DFT results

single Hf_Ru defect on a site 2.3 Å under the stepped (10-15) surface of Ru | rev-vdW-DF2 | vertical offset of Hf above the highest atoms of the clean substrate -2.24 Å | deviation of the hafnium atom from the regular lattice position 0.05 Å | shortest d(Hf–Ru) 2.59 Å | Bader charge on Hf 1.44 e | maximum displacement of the host atoms 0.14 Å